Simulation summary

[PBE] Nb3Mn2CoB (Fd-3m): formation enthalpy = -0.2 eV/atom
[WC] La3TiAl2O9 (Cmmm): formation enthalpy = -3.4 eV/atom
[PBEsol] SiC (R3m): formation enthalpy = 0.5 eV/atom [experiment: SiC (phase not stated): formation enthalpy -0.325 eV/atom (298 K)]
[PBE] CaCu5-type GdCo5: formation enthalpy = -0.1 eV/atom
[PBE] KAlHf2S5O (Amm2): formation enthalpy = -1.5 eV/atom
[PBE] NbN (P6_3mc): formation enthalpy = -0.8 eV/atom [experiment: NbN (phase not stated): formation enthalpy -59 kcal/mol (298 K)]
[PBE] SiGeN2O (P2_1) (remark: doubtful: it includes the strain energy of another functional's geometry): formation enthalpy = -1.1 eV/atom
[PBEsol] Cd2Sn2S3Te (Pmmm): formation enthalpy = -0.4 eV/atom
[LDA] Ag2FI (R-3m) (remark: doubtful: it includes the strain energy of another functional's geometry): formation enthalpy = -0.7 eV/atom
[PBEsol] In2AlSb3 (Imm2): formation enthalpy = -0.1 eV/atom
[PBEsol] Sr2Zr7O16 (R-3): formation enthalpy = -3.5 eV/atom
[r2SCAN] TiSn2S4Se2, two-dimensional structure (remark: doubtful: it includes the strain energy of another functional's geometry): formation enthalpy = -0.7 eV/atom